Calculated properties

gaseous MoOF4, name: tetrafluorooxomolybdenum by G0W0@ωB97X-D3(BJ)//ωB97X-D3(BJ) (remark: not checked against measurements) → binding energy of occupied level 1 counted down from the HOMO, degenerate levels counted once 14.6 eV, binding energy of occupied level 2 counted down from the HOMO, degenerate levels counted once 14.9 eV, binding energy of occupied level 3 counted down from the HOMO, degenerate levels counted once 15.3 eV, binding energy of occupied level 4 counted down from the HOMO, degenerate levels counted once 15.7 eV, binding energy of occupied level 5 counted down from the HOMO, degenerate levels counted once 16.1 eV, binding energy of occupied level 6 counted down from the HOMO, degenerate levels counted once 16.8 eV
α-cristobalite SiO2(101) with 4.9 single silanols per nm², band of the O-H stretch of weakly hydrogen-bonded OH bonded to Si (the lower in wavenumber of 2 such; 2 modes per cell) at the reacting site before the step O-H* + SiMe3Cl → O-SiMe2Cl* + CH4, 1.6 nm² cell by r2SCAN+rVV10 (remark: not checked against measurements) → IIR per cell (E ⊥ surface) 37 km/mol
hydroxylated monoclinic HfO2(001), with 7.6 bridging OH per nm², Cl atom (in Cl5Si2; bonded to Si, and to Hf of the surface; accepting an H bond from O) of the adsorbed product of the step O-H* + Si2Cl6 → O-Si(SiCl3)Cl2* + HCl (SiCl3 = trichlorosilyl), coverage 0.95 per nm² by HSE06 ΔSCF on r2SCAN+rVV10 geometries (remark: not checked against measurements; the product may have lower forms) → Cl 2p3/2 XPS chemical shift referenced to the Cl atom bonded to Si in the free Si₂Cl₆ molecule -2.53 eV
MgZnO₂:Al (space group Pmc2₁) with Al substituting 12.5% of Zn, [Al_Zn] = 2.6×10²¹ cm⁻³, ordered alloy, periodic array of neutral dopants, at the undoped r2SCAN lattice, no spin-orbit coupling by HSE06 on r2SCAN geometries (remark: this method missed its lab check) → Fermi energy referenced to the VBM 5.273 eV, absorption-edge blueshift 1.457 eV, electron optical effective mass 0.554 m₀, unscreened plasma energy ħω_p 2.57 eV
an extra Ag atom in phosphosilicate glass with one P to eight Si, charge -1, Fermi level at mid-gap, mean over cells' lowest sites by HSE06 on r2SCAN geometries (remark: not checked against measurements; the glass is a bond-switching model) → E_sol (ref. free Ag atom) 1.50 eV
ferroelectric Pca2_1 ZrO₂(001) film sandwiched between Mo(110) electrodes under short-circuit conditions, 8 cation planes thick, bcc Mo strained to fit the film, abrupt single-domain model, polarization counted from cubic fluorite, with 1/2 H added for each outermost cation at its top interface, polarized toward the top interface, at the interface that the polarization points away from by r2SCAN+rVV10 (remark: not checked against measurements) → distance between the film's outermost cation plane and the first electrode plane 2.79 Å, electrode rumpling (first atomic layer) 0.27 Å, area-normalized Bader charge of the adjacent half-electrode 3.03 e/nm², average net Bader charge of the outermost O in the film -1.25 e, maximum O–cation rumpling at the film's termination (positive for O outward) 1.49 Å
amorphous multicomponent oxide with In, Ga and Zn cations in a mole ratio of 1:3:6, O atom (bonded to 2 In and 2 Zn; 3.79 Å from the defect) at an O vacancy (charge +2; the missing O was bonded to 2 Ga and 1 Zn; nearest metals Ga at 1.8 Å, Zn at 1.9 Å, Ga at 2.7 Å, In at 3.1 Å and Zn at 3.1 Å) by r²SCAN (remark: not checked against measurements; a learned potential made the glass; without the cell's charged background, about 0.2 eV higher per unit of positive charge; with the core hole its sign may differ) → initial-state contribution to the O 1s binding energy shift from the average over O atoms in the defect-free film -0.53 eV, initial-state contribution to the O 1s binding energy shift, referenced to the same atom with no defect present 0.03 eV
amorphous multicomponent oxide with In, Ga and Zn cations in a mole ratio of 2:3:1, Ga atom (bonded to 4 O; 3.30 Å from the defect) at an O vacancy with one H 3.0 Å away (charge -1; as H on metal; the missing O was bonded to 2 Ga and 1 Zn; the metals nearest to the vacant site are Zn at 1.8 Å, In at 2.0 Å, In at 2.5 Å, Ga at 3.3 Å and Ga at 3.5 Å) by LAK on r2SCAN geometries (remark: such values missed their lab check; a learned potential made the glass; metals trap two of the electrons, and in HSE06 such forms are almost never as stable as charge +1; includes a lasting rearrangement of the glass) → NQCC C_Q for Ga-71 20.2 MHz
O vacancy near the interface of amorphous HfO₂ on single-layer MoS₂, 1.6 Å into the amorphous HfO2 from interface 2, total charge 0, reaction: the O vacancy + H2 → 2 H on its cations by RPBE + transition-state theory with a kT/h prefactor (remark: one path at one site in one model; not checked against measurements) → common logarithm of the zero-point-corrected back-reaction rate in s⁻¹ at 125 °C 6.5, common logarithm of the zero-point-corrected back-reaction rate in s⁻¹ at 400 °C 9.4
layered hexagonal (held flat) AlN with Be on 4.17% of the cation sites and Ti on 4.17% of the cation sites, stress-free, one quasi-random Al44Be2Ti2N48 cell by LDA (remark: not checked against measurements) → total energy difference with respect to the wurtzite phase 155.8 meV per formula unit
non-crystalline In-Zn oxide of metal composition In:Zn = 1:3, O atom (bonded to 2 In and 2 Zn; 3.39 Å from the defect) at an O vacancy with one H 3.5 Å away (charge -1; as H on metal; the missing O was bonded to 1 In and 3 Zn; the metals nearest to the vacant site are Zn at 1.5 Å, Zn at 2.0 Å, Zn at 2.1 Å, In at 2.1 Å and In at 3.5 Å) by r²SCAN (remark: such values missed their lab check; a learned potential made the glass; it may ionize in a larger cell; metals trap two of the electrons, and in HSE06 such forms are almost never as stable as charge +1) → oxygen-17 quadrupolar coupling C_Q -2.22 MHz, ηQ 0.82
CH₃ on Si-terminated tetragonal MoSi₂(112) with 16.9 preadsorbed Si atoms/nm², 1.24 nm² cell by r2SCAN+rVV10//rev-vdW-DF2 (remark: the same calculation in rev-vdW-DF2 missed its lab check on clean surfaces; the surface itself rearranges; the layer rearranges into a lower form than its reference; the layer has a lower arrangement that the search missed) → E_ads (negative if bound) -2.96 eV
ZnCl₂ on Ru(0001) with 15.7 preadsorbed Zn atoms per nm², 1.02 nm² cell by rev-vdW-DF2 → net Bader charge of the adsorbate -0.51 e, ΔΦ_ads 1.05 eV, upper end of the adsorbate's harmonic vibrational spectrum 379 cm^-1
non-crystalline In-Ga oxide of metal composition In:Ga = 1:2, O atom (bonded to 3 Ga; 3.17 Å from the defect) at an O vacancy (charge +2; the missing O was bonded to 3 Ga; nearest metals Ga at 1.9 Å, Ga at 2.2 Å, Ga at 2.6 Å, In at 2.8 Å and Ga at 3.1 Å) by HSE06 on r2SCAN geometries (remark: such values missed their lab check; a learned potential made the glass; includes a lasting rearrangement of the glass) → oxygen-17 quadrupolar coupling C_Q 4.99 MHz
pristine Co(0001), surface Co atom (bonded to H and 9 Co; level with the adsorbate-free surface's top heavy atom; one of 2 alike) beside the adsorbed product of the step H2O → OH* + H* (H2O dissociates at a bond to H), coverage 1.19 per nm² by PBEsol ΔSCF on r2SCAN+rVV10 geometries (remark: the product may have lower forms; about the mean of a spin-split line) → cobalt 2p3/2 core-electron binding energy shift (ΔCEBE) from the same level in the substrate -0.19 eV
reaction Rh(C2H4)2(Cp)* + O* → Rh(cyclo[CCHCHCHCH])(C2H4)2* + OH* on Rh(100) by RPBE//rev-vdW-DF2 (remark: this method puts whole depositions too far uphill; an adsorbate's ring lies on the surface, and has nearly left its metal) → ΔEr (each adsorbed species calculated separately) -0.81 eV